Simulation summary

Calculations on C2H16Ga9N (No. 4) with rVV10 (remark: without LO-TO splitting) yield a highest optical phonon frequency at Γ of 3010 cm^-1.
With PET-OMat-S (machine-learned potential), we obtain for LiCu4In (F-43m) (remark: without LO-TO splitting) a highest optical phonon frequency at Γ of 306 cm^-1.
With PBEsol, we obtain for CaTiH4 (No. 166) (remark: without LO-TO splitting) a highest optical phonon frequency at Γ of 1493 cm^-1.
Calculations on AuAg4 (No. 71) with EAM (force field) (remark: without LO-TO splitting) yield a highest optical phonon frequency at Γ of 166 cm^-1.
With PET-OMAD-S (machine-learned potential), we obtain for HfZr3CN2 (No. 44) (remark: without LO-TO splitting) a highest optical phonon frequency at Γ of 568 cm^-1.
With MACE-MPA-0 (machine-learned potential), we obtain for Mn4Pd3Ni (I4/mmm) (remark: doubtful: it relaxed to a cell whose proportions differ from the given one's by over 8%; without LO-TO splitting) a highest optical phonon frequency at Γ of 232 cm^-1.
Calculations on TlCdCrCl6 (P312) with SevenNet-0 (machine-learned potential) (remark: without LO-TO splitting) yield a highest optical phonon frequency at Γ of 309 cm^-1.
With SevenNet-l3i5 (machine-learned potential), we obtain for Mn4Fe2PbSn (P-4m2) (remark: not the ground state; doubtful: it relaxed to a cell whose proportions differ from the given one's by over 8%; without LO-TO splitting) a highest optical phonon frequency at Γ of 254 cm^-1.
With PBEsol, we obtain for ZrRu2N (No. 129) (remark: without LO-TO splitting) a highest optical phonon frequency at Γ of 578 cm^-1.
With PBEsol, we obtain for Ta2Cd (No. 69) (remark: without LO-TO splitting) a highest optical phonon frequency at Γ of 174 cm^-1.
Calculations on Cr4Zn2CO (No. 164) with PBEsol (remark: not the ground state; doubtful; without LO-TO splitting) yield a highest optical phonon frequency at Γ of 740 cm^-1.
With rVV10, we obtain for C8H6I4 (No. 2) (1.5 GPa) (remark: without LO-TO splitting) a highest optical phonon frequency at Γ of 3098 cm^-1.
With PET-OMAD-S (machine-learned potential), we obtain for TiCuPd (No. 191) (remark: without LO-TO splitting) a highest optical phonon frequency at Γ of 295 cm^-1.
Calculations on Ta7Pt (No. 139) with MACE-MPA-0 (machine-learned potential) (remark: without LO-TO splitting) yield a highest optical phonon frequency at Γ of 155 cm^-1.
Calculations on Mg2Co2Ga3 (C2/m) with PET-OMat-S (machine-learned potential) (remark: without LO-TO splitting) yield a highest optical phonon frequency at Γ of 297 cm^-1.
With r²SCAN, we obtain for Pt5S (C2/m) (remark: without LO-TO splitting) a highest optical phonon frequency at Γ of 412 cm^-1.
With r²SCAN, we obtain for Y3Cr5O12 (No. 230) (remark: without LO-TO splitting) a highest optical phonon frequency at Γ of 727 cm^-1.
With EAM (force field), we obtain for Ti2Au3 (Cmcm) (remark: without LO-TO splitting) a highest optical phonon frequency at Γ of 215 cm^-1.
Calculations on Nb2MoAu2 (No. 139) with PBEsol (remark: without LO-TO splitting) yield a highest optical phonon frequency at Γ of 252 cm^-1.
Calculations on NiAgIr6 (No. 123) with HSE06 (remark: without LO-TO splitting) yield a highest optical phonon frequency at Γ of 234 cm^-1.
With MACE-MPA-0 (machine-learned potential), we obtain for BaMnBi2O8 (No. 12) (remark: without LO-TO splitting) a highest optical phonon frequency at Γ of 598 cm^-1.
With PBEsol, we obtain for In4AlN3Sb2 (No. 44) (remark: without LO-TO splitting) a highest optical phonon frequency at Γ of 633 cm^-1.
With HSE06, we obtain for MgLaPt2Al2 (P-3m1) (remark: without LO-TO splitting) a highest optical phonon frequency at Γ of 334 cm^-1.
With PET-MAD-S 1.6 (machine-learned potential), we obtain for Rh5Ge (C2/m) (remark: without LO-TO splitting) a highest optical phonon frequency at Γ of 237 cm^-1.